DFT results

r2SCAN+rVV10 with HSE06 band edges gives a CoSi<sub>2</sub> (110) contact to YFeO<sub>3</sub> (100) (remark: this method failed a lab check: a barrier's change between two metals on one substrate) a barrier height Φ<sub>Bn</sub> of 1.07 eV and a barrier height Φ<sub>Bp</sub> of 2.56 eV.
r2SCAN+rVV10 with HSE06 band edges gives a Ru (0001) contact to CdTe (110) (remark: this method failed a lab check: a barrier's change between two metals on one substrate) a barrier height Φ<sub>Bn</sub> of -0.15 eV and a barrier height Φ<sub>Bp</sub> of 1.44 eV.